karrooite (MgTi2O5) (Cmcm), at 600 K | DFT (r2SCAN) | phonon thermal conductivity (κph): 5.0 W/(m K) | lattice contribution to thermal conductivity in the isotopically pure limit: 5.0 W/(m K) | lattice contribution to the thermal conductivity with 100 nm grains: 3.8 W/(m K) | phononic thermal diffusivity: 1.5 mm²/s | volumetric specific heat at constant volume: 3.34 MJ/(m³ K) | anharmonic linewidth/frequency (heat-capacity-weighted, %): 6.7
Ca8PtN4 (F-43m), at 300 K | DFT (r2SCAN) | phonon thermal conductivity (κph): 0.91 W/(m K) | lattice contribution to thermal conductivity in the isotopically pure limit: 0.91 W/(m K) | lattice contribution to the thermal conductivity with 100 nm grains: 0.85 W/(m K) | phononic thermal diffusivity: 0.56 mm²/s | volumetric specific heat at constant volume: 1.63 MJ/(m³ K) | anharmonic linewidth/frequency (heat-capacity-weighted, %): 5.2
Al₂SnTe (I4̄2d, No. 122), at 600 K | r2SCAN+rVV10 | phonon thermal conductivity (κph): 8.0 W/(m K) | lattice contribution to thermal conductivity in the isotopically pure limit: 8.2 W/(m K) | lattice contribution to the thermal conductivity with 100 nm grains: 3.9 W/(m K) | phononic thermal diffusivity: 5.9 mm²/s | volumetric specific heat at constant volume: 1.35 MJ/(m³ K) | anharmonic linewidth/frequency (heat-capacity-weighted, %): 1.8
SrLaAl₃O₇ (Cmm2, No. 35), at 300 K | DFT (r2SCAN) | lattice thermal conductivity (κl) along [100]: 3.0 W/(m K) | phonon thermal conductivity along b: 3.4 W/(m K) | lattice thermal conductivity along [001]: 3.4 W/(m K)
CuAlTeS (Cc, No. 9), at 300 K | DFT (r2SCAN) | phonon thermal conductivity (κph): 6.9 W/(m K) | lattice contribution to thermal conductivity in the isotopically pure limit: 6.9 W/(m K) | lattice contribution to the thermal conductivity with 100 nm grains: 2.7 W/(m K) | phononic thermal diffusivity: 4.1 mm²/s | volumetric specific heat at constant volume: 1.67 MJ/(m³ K) | anharmonic linewidth/frequency (heat-capacity-weighted, %): 2.2
rock-salt AlN, at 600 K | DFT (r2SCAN) | phonon thermal conductivity (κph): 31 W/(m K) | lattice contribution to thermal conductivity in the isotopically pure limit: 31 W/(m K) | lattice contribution to the thermal conductivity with 100 nm grains: 21 W/(m K) | phononic thermal diffusivity: 7.1 mm²/s | volumetric specific heat at constant volume: 4.43 MJ/(m³ K) | anharmonic linewidth/frequency (heat-capacity-weighted, %): 2.1
Sr₄FeRuO₈ (Cmmm, No. 65), at 600 K | r2SCAN+U | lattice thermal conductivity (κl) along [100]: 2.2 W/(m K) | phonon thermal conductivity along b: 1.9 W/(m K) | lattice thermal conductivity along [001]: 2.2 W/(m K)
MgHgSn₂P₄ (I4̄, No. 82), at 300 K | r2SCAN+rVV10 | phonon thermal conductivity (κph): 4.5 W/(m K) | lattice contribution to thermal conductivity in the isotopically pure limit: 4.6 W/(m K) | lattice contribution to the thermal conductivity with 100 nm grains: 2.1 W/(m K) | phononic thermal diffusivity: 3.0 mm²/s | volumetric specific heat at constant volume: 1.49 MJ/(m³ K) | anharmonic linewidth/frequency (heat-capacity-weighted, %): 0.92
AgGe₂AsSe₆ (C2/c, No. 15), at 300 K | r2SCAN+rVV10 | lattice thermal conductivity (κl) along [100]: 0.47 W/(m K) | phonon thermal conductivity along b: 0.28 W/(m K) | lattice thermal conductivity along [001]: 0.59 W/(m K)
ZnCoPdO₄ (Imma, No. 74), at 300 K | r2SCAN+U | phonon thermal conductivity (κph): 21 W/(m K) | lattice contribution to thermal conductivity in the isotopically pure limit: 22 W/(m K) | lattice contribution to the thermal conductivity with 100 nm grains: 9.9 W/(m K) | phononic thermal diffusivity: 7.3 mm²/s | volumetric specific heat at constant volume: 2.91 MJ/(m³ K) | anharmonic linewidth/frequency (heat-capacity-weighted, %): 1.1
YScO₂S (P4mm, No. 99), at 600 K | DFT (r2SCAN) | lattice thermal conductivity (κl) along [100]: 7.7 W/(m K) | phonon thermal conductivity along b: 7.7 W/(m K) | lattice thermal conductivity along [001]: 4.8 W/(m K)
CaLaFeTaO₆ (Pc, No. 7), at 300 K | r2SCAN+U | lattice thermal conductivity (κl) along [100]: 3.0 W/(m K) | phonon thermal conductivity along b: 2.5 W/(m K) | lattice thermal conductivity along [001]: 2.9 W/(m K)
Ni₂GaSbO₆ (R3, No. 146), at 600 K | r2SCAN+U | phonon thermal conductivity (κph): 6.2 W/(m K) | lattice contribution to thermal conductivity in the isotopically pure limit: 6.2 W/(m K) | lattice contribution to the thermal conductivity with 100 nm grains: 4.4 W/(m K) | phononic thermal diffusivity: 1.7 mm²/s | volumetric specific heat at constant volume: 3.71 MJ/(m³ K) | anharmonic linewidth/frequency (heat-capacity-weighted, %): 3.0
Sr₆GaN₅ (P6₃/mcm, No. 193), at 600 K | DFT (r2SCAN) | phonon thermal conductivity (κph): 1.8 W/(m K) | lattice contribution to thermal conductivity in the isotopically pure limit: 1.8 W/(m K) | lattice contribution to the thermal conductivity with 100 nm grains: 1.6 W/(m K) | phononic thermal diffusivity: 0.95 mm²/s | volumetric specific heat at constant volume: 1.92 MJ/(m³ K) | anharmonic linewidth/frequency (heat-capacity-weighted, %): 6.7
MgAlON (Pca2₁, No. 29), at 300 K | DFT (r2SCAN) | phonon thermal conductivity (κph): 69 W/(m K) | lattice contribution to thermal conductivity in the isotopically pure limit: 73 W/(m K) | lattice contribution to the thermal conductivity with 100 nm grains: 33 W/(m K) | phononic thermal diffusivity: 28 mm²/s | volumetric specific heat at constant volume: 2.48 MJ/(m³ K) | anharmonic linewidth/frequency (heat-capacity-weighted, %): 0.34
γ-PdCl₂, at 600 K | r2SCAN+rVV10 | lattice thermal conductivity (κl) along [100]: 1.0 W/(m K) | phonon thermal conductivity along b: 1.7 W/(m K) | lattice thermal conductivity along [001]: 4.6 W/(m K)
BaCo3(P2O7)2 (P21/c), at 600 K | r2SCAN+U | phonon thermal conductivity (κph): 1.5 W/(m K) | lattice contribution to thermal conductivity in the isotopically pure limit: 1.5 W/(m K) | lattice contribution to the thermal conductivity with 100 nm grains: 1.4 W/(m K) | phononic thermal diffusivity: 0.52 mm²/s | volumetric specific heat at constant volume: 2.97 MJ/(m³ K) | anharmonic linewidth/frequency (heat-capacity-weighted, %): 4.2
BaSrMnSe₃ (Pnma, No. 62), at 600 K | r2SCAN+rVV10 | lattice thermal conductivity (κl) along [100]: 0.59 W/(m K) | phonon thermal conductivity along b: 1.1 W/(m K) | lattice thermal conductivity along [001]: 0.66 W/(m K)
Ba₃Fe₂TeO₉ (P6₃mc, No. 186), at 600 K | r2SCAN+U | phonon thermal conductivity (κph): 1.5 W/(m K) | lattice contribution to thermal conductivity in the isotopically pure limit: 1.6 W/(m K) | lattice contribution to the thermal conductivity with 100 nm grains: 1.4 W/(m K) | phononic thermal diffusivity: 0.55 mm²/s | volumetric specific heat at constant volume: 2.84 MJ/(m³ K) | anharmonic linewidth/frequency (heat-capacity-weighted, %): 5.4
BaGe₂F₆ (C2/c, No. 15), at 300 K | DFT (r2SCAN) | lattice thermal conductivity (κl) along [100]: 0.75 W/(m K) | phonon thermal conductivity along b: 0.66 W/(m K) | lattice thermal conductivity along [001]: 0.72 W/(m K)
CaFe₂Si₄O₁₂ (C2, No. 5), at 600 K | r2SCAN+U | phonon thermal conductivity (κph): 3.2 W/(m K) | lattice contribution to thermal conductivity in the isotopically pure limit: 3.2 W/(m K) | lattice contribution to the thermal conductivity with 100 nm grains: 2.7 W/(m K) | phononic thermal diffusivity: 0.99 mm²/s | volumetric specific heat at constant volume: 3.18 MJ/(m³ K) | anharmonic linewidth/frequency (heat-capacity-weighted, %): 3.1
Cs₂PtC₂ (P3̄m1, No. 164), at 600 K | DFT (r2SCAN) | phonon thermal conductivity (κph): 2.6 W/(m K) | lattice contribution to thermal conductivity in the isotopically pure limit: 2.6 W/(m K) | lattice contribution to the thermal conductivity with 100 nm grains: 2.4 W/(m K) | phononic thermal diffusivity: 2.0 mm²/s | volumetric specific heat at constant volume: 1.30 MJ/(m³ K) | anharmonic linewidth/frequency (heat-capacity-weighted, %): 7.3
Y₂FeAlO₆ (P2₁/c, No. 14), at 300 K | r2SCAN+U | phonon thermal conductivity (κph): 7.5 W/(m K) | lattice contribution to thermal conductivity in the isotopically pure limit: 7.5 W/(m K) | lattice contribution to the thermal conductivity with 100 nm grains: 4.7 W/(m K) | phononic thermal diffusivity: 2.6 mm²/s | volumetric specific heat at constant volume: 2.92 MJ/(m³ K) | anharmonic linewidth/frequency (heat-capacity-weighted, %): 1.9
HfTi₂S₆ (P3̄1m, No. 162), at 300 K | r2SCAN+rVV10 | lattice thermal conductivity (κl) along [100]: 6.0 W/(m K) | phonon thermal conductivity along b: 6.0 W/(m K) | lattice thermal conductivity along [001]: 1.9 W/(m K)
ScGa₂AlO₆ (C2/c, No. 15), at 600 K | DFT (r2SCAN) | lattice thermal conductivity (κl) along [100]: 5.0 W/(m K) | phonon thermal conductivity along b: 5.4 W/(m K) | lattice thermal conductivity along [001]: 7.5 W/(m K)
CsSmCdSe₃ (Cmcm, No. 63), at 300 K | r2SCAN+rVV10 | lattice thermal conductivity (κl) along [100]: 1.9 W/(m K) | phonon thermal conductivity along b: 0.57 W/(m K) | lattice thermal conductivity along [001]: 1.2 W/(m K)
beta-Fe₂O₃, at 600 K | r2SCAN+U | phonon thermal conductivity (κph): 5.3 W/(m K) | lattice contribution to thermal conductivity in the isotopically pure limit: 5.3 W/(m K) | lattice contribution to the thermal conductivity with 100 nm grains: 4.1 W/(m K) | phononic thermal diffusivity: 1.4 mm²/s | volumetric specific heat at constant volume: 3.69 MJ/(m³ K) | anharmonic linewidth/frequency (heat-capacity-weighted, %): 5.1
Mn₂CrGeS₆ (R3, No. 146), at 600 K | DFT (r2SCAN) (remark: metallic, and in good metals electrons carry most of the heat; the lattice part leaves out scattering by electrons, so may be too high) | phonon thermal conductivity (κph): 1.8 W/(m K) | lattice contribution to thermal conductivity in the isotopically pure limit: 1.8 W/(m K) | lattice contribution to the thermal conductivity with 100 nm grains: 1.5 W/(m K) | phononic thermal diffusivity: 0.79 mm²/s | volumetric specific heat at constant volume: 2.24 MJ/(m³ K) | anharmonic linewidth/frequency (heat-capacity-weighted, %): 4.5
tarbuttite (Zn₂(PO₄)(OH)), at 300 K | DFT (r2SCAN) | lattice thermal conductivity (κl) along [100]: 3.9 W/(m K) | phonon thermal conductivity along b: 4.1 W/(m K) | lattice thermal conductivity along [001]: 3.0 W/(m K)
terlinguaite (Hg₂OCl), at 300 K | DFT (r2SCAN) | lattice thermal conductivity (κl) along [100]: 1.0 W/(m K) | phonon thermal conductivity along b: 1.1 W/(m K) | lattice thermal conductivity along [001]: 0.99 W/(m K)
AgAuSe₄ (P2/c, No. 13), at 300 K | DFT (r2SCAN) | lattice thermal conductivity (κl) along [100]: 1.5 W/(m K) | phonon thermal conductivity along b: 0.80 W/(m K) | lattice thermal conductivity along [001]: 2.0 W/(m K)
SrBi2O6 (P63/mcm), at 600 K | DFT (r2SCAN) | phonon thermal conductivity (κph): 2.8 W/(m K) | lattice contribution to thermal conductivity in the isotopically pure limit: 2.8 W/(m K) | lattice contribution to the thermal conductivity with 100 nm grains: 2.1 W/(m K) | phononic thermal diffusivity: 1.2 mm²/s | volumetric specific heat at constant volume: 2.40 MJ/(m³ K) | anharmonic linewidth/frequency (heat-capacity-weighted, %): 3.1